First-principles data

With r²SCAN, we obtain for ordered Sn<sub>0.2</sub>Si<sub>0.3</sub>Ge<sub>0.5</sub> in R3m (+0.75% shear strain between [0001] and [1-100]) a strain energy per atom of 0.180 meV/atom and a shear stress τ of 0.323 GPa.
With rMS-RPBEl, we obtain for ordered Sn<sub>0.25</sub>Si<sub>0.75</sub> in Pmma (-3% uniaxial strain along [001]) a DOS within ~0.2 eV of E<sub>F</sub> of 0.098 states/eV per atom, a strain energy per atom of 6.049 meV/atom and a uniaxial normal stress (compression negative) of -2.739 GPa.